DFT results

Within HSE06, a Br atom occupying a P lattice site (BrP) (next to 3 Hf and 3 Zr) in Zr3HfSb2P2 (space group P3m1, No. 156) (substitution level 1/8) is found to have a mean density of states in a window of roughly ±0.4 eV centred on E_F of 0.238 states/eV per atom.
LiPtSn (space group F-43m) was studied in r2SCAN, where its mean density of states in a window of roughly ±0.4 eV centred on E_F equals 0.442 states/eV per atom.